First-principles data

formula & system & method & remark & thermodynamic threshold energy at 0 K [eV] \\
\hline
gas-phase dissociative ionization e⁻ + Zr(OMe)4(SMe2) → Zr(OMe)4⁺ + Me2S + 2 e⁻ & - & B2GP-PLYP-D3(BJ)//ωB97X-D3(BJ) & not checked against measurements & 9.49 \\
gas-phase EI fragmentation pathway BCl$_2$(NC$_4$H$_8$) + e⁻ → BCl(NC$_4$H$_8$) + Cl⁺ + 2e⁻ & ligand: pyrrolidino & PBE0-D3(BJ)//ωB97X-D3(BJ) & not checked against measurements & 18.10 \\
gas-phase dissociative electron attachment e⁻ + SnMe3(NiPr2) → SnMe3 + NiPr2⁻ & - & r²SCAN-D4//ωB97X-D3(BJ) & not checked against measurements & 1.69 \\
gas-phase dissociative ionization e⁻ + VCl3(NMe2) → VCl2(NMe2) + Cl⁺ + 2 e⁻ & - & CCSD(T)//ωB97X-D3(BJ) & not checked against measurements; some of this molecule's thresholds have a large triples correction; spin-contaminated & 16.44 \\
gas-phase dissociative electron attachment e⁻ + Mo(acac)3 → Mo(acac)2⁻ (rearranged) + acac & acac: acetylacetonato & ωB97M-V//ωB97X-D3(BJ) & not checked against measurements; a ground state's spin is unsure & 3.55 \\
gas-phase ion-pair formation e⁻ + BCl2(hmds) → BCl(hmds)⁺ + Cl⁻ + e⁻ & hmds: bis(trimethylsilyl)amido & ωB97M-V//ωB97X-D3(BJ) & not checked against measurements & 6.68 \\
gas-phase dissociative ionization e⁻ + Ni(CO)2(NCMe) → Ni(CO)(NCMe)⁺ + CO + 2 e⁻ & NCMe: acetonitrile & ωB97M-V//ωB97X-D3(BJ) & not checked against measurements; unsure, as CCSD(T) disagrees & 7.06 \\
gas-phase dissociative ionization e⁻ + Ni(CO)2(NCMe) → Ni(CO)(NCMe) + CO⁺ + 2 e⁻ & NCMe: acetonitrile & CCSD(T)//ωB97X-D3(BJ) & not checked against measurements; some of this molecule's thresholds have a large triples correction & 15.19 \\
gas-phase ion-pair formation e⁻ + Hf(NMe2)3(SMe) → Hf(NMe2)2(SMe)⁺ + NMe2⁻ + e⁻ & - & B2GP-PLYP-D3(BJ)//ωB97X-D3(BJ) & not checked against measurements & 9.34 \\
gas-phase dissociative electron attachment e⁻ + Zr(NHMe)(NMe2)3 → Zr(NMe2)3 + NHMe⁻ & - & r²SCAN-D4//ωB97X-D3(BJ) & not checked against measurements & 3.47 \\
the gas-phase ion-pair formation e⁻ + NbCl5(thf) → NbCl5⁻ + THF⁺ + e⁻ & thf: tetrahydrofuran & r²SCAN-D4//ωB97X-D3(BJ) & not checked against measurements & 6.90 \\
gas-phase ion-pair formation e⁻ + Cu(dmae)2 → Cu(dmae)⁻ + dmae⁺ (rearranged) + e⁻ & dmae: 2-dimethylaminoethoxo & B2GP-PLYP-D3(BJ)//ωB97X-D3(BJ) & not checked against measurements & 7.49 \\